Formula  System  Theory  Remark  Result
InAs(100)–Na interface  -  r²SCAN with HSE06 band edges  this method failed a lab check: a barrier's change between two contacts on one III–V crystal; this method failed a lab check: a barrier's change between two nitrides or other such compounds on Si or Ge  electron barrier -0.88 eV; hole barrier 1.13 eV
cubic CoSi₂(110) on an orthorhombic CaMnO₃(001) substrate  -  r²SCAN+rVV10 with HSE06 band edges  this method failed a lab check: a barrier's change between two metals on one substrate  electron barrier -0.31 eV; hole barrier 2.22 eV
Ni3Si on Si(001), with segregated Zn  -  r2SCAN  -  interface energy 0.77 J/m²
Sn(100) on LaInO3(001) (orthorhombic perovskite structure)  -  r²SCAN+rVV10  this method failed a lab check: a work of adhesion's change between two substrates  work of separation 0.90 J/m²; work of adhesion (at most twice the metal's surface energy) 0.90 J/m²; contact angle 59 degrees
cubic TiC(100)/rhombohedral InGaZnO₄(11-20) stack  -  r²SCAN+rVV10  this method failed a lab check: work of separation  work of separation 1.67 J/m²
SiGe (Ge fraction 0.21875)/Si₀.₄₀₆₂₅Ge₀.₅₃₁₂₅Sn₀.₀₆₂₅ heterojunction, pseudomorphic on Si₀.₅Ge₀.₅(001)  -  HSE06 + SOC  -  electron barrier from the first layer into the second 0.298 eV; hole barrier from the first layer into the second -0.414 eV; calculated first layer's gap 0.870 eV; calculated second layer's gap 0.754 eV
InAlAs₂(110)–Sc₃Si₅ interface  -  r2SCAN  -  interface energy -0.38 J/m²
interfacial Y occupying the Ti site in the C54-TiSi₂(010)/Si(001) contact  sheet concentration of 1.35×10¹⁴ atoms/cm²  r2SCAN  the contact is strongly strained; an idealized interface; this method failed its lab check  energy relative to the main interface site (in place of Si, in the interior of Si) 3.93 eV; energy relative to the main interface site (in place of Ti, in the first atomic layer of C54-TiSi2) 0.82 eV; energy relative to the main interface site (in place of Ti, in the second atomic layer of C54-TiSi2) 0.00 eV; energy relative to the main interface site (in place of Ti, in the third atomic layer of C54-TiSi2) 0.74 eV; energy relative to the main interface site (in place of Ti, in the interior of C54-TiSi2) 1.79 eV
Si(100)–Ca₅Si₃ interface, with interfacial Pt  -  r²SCAN with HSE06 band edges  this method failed its lab check  electron barrier 0.79 eV; hole barrier 0.33 eV
Ni(001) in contact with polar orthorhombic hafnia-type ZrO₂(210)  -  r²SCAN+rVV10  -  spacing 1.48 Å
InGaP₂(001)–Hf₂Ga₃ interface  -  r2SCAN  -  interface energy 0.38 J/m²
Ir(111) in contact with diamond-type C(111)  -  r²SCAN+rVV10  -  spacing 1.95 Å
orthorhombic LaScO₃(100)/tetragonal AlInP₂(112) [zincblende (110)] stack  -  r²SCAN+rVV10  -  work of separation 1.64 J/m²; shortest distance across 1.79 Å; interface dipole -1.39 eV
cubic Cu(100) on a cubic MnS(100) substrate  -  r²SCAN+rVV10 with HSE06 band edges  this method failed a lab check: a barrier's change between two metals on one substrate  electron barrier 1.08 eV; hole barrier 1.74 eV
Os₃W gate on a-Al₂O₃  -  r²SCAN with HSE06 band edges  a learned potential made the glass; doubtful  hole barrier 3.919 eV
Ag(111) in contact with rutile-type TiO₂(101)  -  r²SCAN+rVV10  -  spacing 2.17 Å